* surface reaction CH3N(CH3)CH2CHN(CH3)CH3_ads → CH3N(CH3)CH2CH_ads + N(CH3)2_ads on NiAl(100), Al termination: harmonic transition-state theory on optB88-vdW//rev-vdW-DF2 (remark: the same calculation in rev-vdW-DF2 missed its lab check on barriers) log10(k1/s⁻¹), forward step, T = 200 °C 7.3, log10(k1/s⁻¹), forward step, T = 300 °C 8.5, log10(k1/s⁻¹), forward step, T = 400 °C 9.3, log10(k_rev/s⁻¹) at 300 °C, per site at unit coverages -6.1